Calculated properties

With HSE06, we obtain for the (11-20) CoPdGe2Si2 surface (R3m) (slab thickness = 7.9 Å) a calculated band-gap energy of 0.00 eV. With PBEsol, we obtain for the neutral point defect Vac_O (4-fold site) in BaTa2O6 (P4/mmm) (36-atom cell, μi = μi(pure element)) a ΔEf of 6.23 eV. Calculations on the (010) Sn5HgSe6 surface (C2/m) (slab thickness = 6.3 Å) with HSE06 yield a calculated band-gap energy of 0.00 eV. With r2SCAN, we obtain for CaPd6In6 (Immm) a lattice constant a of 5.610 Å, a lattice parameter b of 9.095 Å and a unit cell dimension c of 9.742 Å. Calculations on the (10-10) NbIrIn surface (P-62m) (slab thickness = 20.0 Å) with HSE06 (remark: doubtful: it includes the strain energy of another functional's geometry) yield a specific surface energy of 2.20 J/m2. Calculations on Ge substituting for As in Pd7CuAs2 (I4/mmm) (1 in 6) with PBEsol (remark: doubtful: it relaxed to a cell whose proportions differ from the given one's by over 8%) yield an energy of substitution of -0.35 eV. Calculations on HfAuAl (P-6m2) with PET-OMat-S (machine-learned potential) yield a VRH shear modulus G of 65.24 GPa, a Young's modulus (Voigt–Reuss–Hill average) of 167.2 GPa, a C11 of 240.0 GPa, a C12 of 96.21 GPa, a C13 of 80.41 GPa and a C33 of 171.9 GPa. With PBEsol, we obtain for In2Ga2SeTe3 (Cm) a volume per atom of 25.6 Å^3/atom. With r2SCAN, we obtain for MnFe2Co8Ni (Cmm2) an electronic density of states near the Fermi level (within about 0.4 eV) of 0.809 states/eV per atom, a DOS spin polarization near EF of -65.50 % and a highest spin moment of any atom of 3.530 μ_B. With SevenNet-0 (machine-learned potential), we obtain for ScGaO3 (P6_3/mmc) a volume per atom of 12.0 Å^3/atom. Calculations on the neutral point defect Vac_Co (site 1 of 2) in IrRhCoAl3 (Pmm2) (supercell size: 48 atoms) with PBEsol yield an electronic density of states near the Fermi level (within about 0.4 eV) of 0.310 states/eV per atom and a highest spin moment of any atom of 0.000 μ_B. Calculations on the (10-10) MgZn2O3 surface (P-3m1) (slab thickness = 7.8 Å) with r2SCAN yield an electron affinity (EA) of 4.92 eV.